Calculated properties

Crystal & Symmetry & System & Functional & Result \\
\hline
copper metasilicate & Pmma & neutral Cu-site vacancy, Cu-rich & r2SCAN+rVV10 & ΔE_f without atomic relaxation 4.50 eV; total moment difference (final − initial) 1 μ_B \\
LaPdAs(101̄2) surface & P6₃/mmc & top layer PdAs, then 2 La & r²SCAN & out-of-plane displacement of outer palladium atoms (positive away from the slab centre) -0.32 Å; out-of-plane displacement of outer arsenic atoms (positive away from the slab centre) -0.16 Å \\
low carnegieite (NaAlSiO₄) & - & H at an interstitial site, in the growth that favours it most & r2SCAN with HSE06 band edges & defect formation energy of the +1 charge state for E_F at the valence band edge -1.86 eV; defect formation energy of the 0 charge state for E_F at the valence band edge 3.04 eV; defect formation energy of the -1 charge state for E_F at the valence band edge 7.40 eV \\
K2LiInAs2 & Cmce & Mg on In's site, in the growth that favours it most & r2SCAN+rVV10 with HSE06 band edges & defect formation energy of the 0 charge state for E_F at the valence band edge 0.53 eV; defect formation energy of the -1 charge state for E_F at the valence band edge 0.60 eV \\